Computed values

| formula | symmetry | system | functional | transverse speed of sound in a polycrystal [km/s] | elastic Debye temperature [K] |
|---|---|---|---|---|---|
| CsMg3CdBi3 intermetallic | Pmm2 | - | PBEsol | 1.475 | 152.6 |
| hafnium zirconium tin arsenide HfZrSn2As2 | I-4m2 | - | SevenNet-l3i5 (machine-learned potential) | 1.825 | 222.1 |
| magnesium beryllium zinc selenide MgBeZn2Se4 | Aem2 | - | MACE-MPA-0 (machine-learned potential) | 2.495 | 292.5 |
| Fe3PtNi12 intermetallic | P4/mmm | - | r2SCAN | 3.160 | 470.9 |
| PtNi3Cu2 | P-3m1 | - | r2SCAN | 2.660 | 390.3 |
| Sc4IrCu3 intermetallic | I4/mmm | ordered, space group I4/mmm, 50% unlike pairs | PET-MAD-S 1.6 (machine-learned potential) | 2.578 | 333.5 |
| calcium yttrium selenide CaYSe2 | Imma | - | PET-OMat-S (machine-learned potential) | 2.740 | 310.0 |
| MgPbZn2Se2S2 | Cm | - | PBEsol | 1.602 | 190.3 |